Computed values

- NbO (Pm3̄m), +1% strain along [111], no Poisson relaxation: HSE12s calculated band-gap energy 0.00 eV; vs experiment: unstrained NbO (NaCl type, Pm-3m): band gap = 0 eV (a metal, no gap)
- Ti6SeO5 (P-62m): DFT (r2SCAN) atomic volume 10.9 Å³ per atom
- WB4 (P63/mmc): DFT (r2SCAN) C33 1006 GPa, C44 183.5 GPa, Poisson's ratio (Hill) 0.200, vL (polycrystal) 8.189 km s⁻¹, S-wave velocity of the polycrystalline material 5.016 km s⁻¹, ΘD (elastic) 815.1 K
- Cu3NbS3Se (R3m): hybrid DFT (HSE06) calculated Eg^dir 3.043 eV